Computed values

crystal  space group  system  functional  remark  substitution energy E_sub [eV]
Cd2SSe  No. 156  arsenic substitutional on selenium, 1/9 substitution  DFT (PBE)  doubtful: it includes the strain energy of another functional's geometry  2.09
SnGe2C  No. 160  silicon substitutional on germanium (next to 3 Ge and 1 Sn), 1/14 substitution  r2SCAN meta-GGA  doubtful: it includes the strain energy of another functional's geometry  0.01
ScPb2TaO6  No. 38  indium substitutional on lead, 1/6 substitution  SevenNet-l3i5 (machine-learned potential)  -  0.76
TiSnSe4  P2/m  As substituting for Se (next to 1 Sn and 2 Ti), 1 in 16  optB88-vdW  doubtful: it includes the strain energy of another functional's geometry  0.89
In3AlO6  No. 146  zinc substitutional on aluminum, 1/4 substitution  MACE-MPA-0+D3(BJ) (machine-learned potential)  -  4.73
Li2PtOsO6  No. 148  vanadium substitutional on osmium, 1/4 substitution  DFT (PBE)  doubtful  -4.24
YSc2N3  No. 12  aluminum substitutional on scandium, 1/10 substitution  PET-MAD-S 1.6 (machine-learned potential)  -  2.59
MoAl2  No. 65  gallium substitutional on aluminum (site 2 of 3), 1/36 substitution  DFT (PBE)  -  0.28
In2AlGaSb3As  No. 1  mercury substitutional on indium (next to 1 As and 3 Sb), 1/8 substitution  MACE-MPA-0 (machine-learned potential)  -  0.53
ZrTaC2  No. 166  phosphorus substitutional on carbon, 1/14 substitution  DFT (PBEsol)  -  1.04
Ga2AlPAs2  No. 156  selenium substitutional on arsenic (next to 4 Ga), 1/8 substitution  AM05  doubtful: it includes the strain energy of another functional's geometry  0.35
Bi4S3Se3  No. 6  indium substitutional on bismuth (site 7 of 8), 1/16 substitution  rVV10  -  0.16
MoN  Amm2  Nb substituting for Mo, under -3% of biaxial strain in the (10-10) plane, 1 in 16  DFT (PBEsol)  -  -1.56
Ga13Ge2  R-3m  N substituting for Ga (next to 2 Ge), 1 in 26  r2SCAN meta-GGA  doubtful  1.49
W2MoSi6  C2/m  As substituting for Si (next to 3 Mo, 5 Si and 2 W), 1 in 18  LAK  doubtful: it includes the strain energy of another functional's geometry  1.29
NbSiC2  No. 156  phosphorus substitutional on carbon (site 5 of 6), 1/18 substitution  DFT (PBEsol)  -  -0.06